Calculated properties

[HISS] MgSnSb [P1]: computed energy gap between occupied and unoccupied states = 0.066 eV